Simulation summary

(cyclopentadienyl)trimethoxohafnium adsorbed on a full inhibitor layer of (dimethylamino)trimethylsilane (bound by SiMe3(NMe2) + H* → SiC3H9* + C2H7N; 2.8 per nm²) on a-SiO2 slab with 4.1 surface OH per nm² (1.45 nm² cell) was studied in HSE06-D3(BJ)//r2SCAN+rVV10 (remark: not checked against measurements; one patch of a glass that a learned potential made; the slab has a lower form), where its non-dissociative adsorption energy (negative if bound) equals -0.77 eV.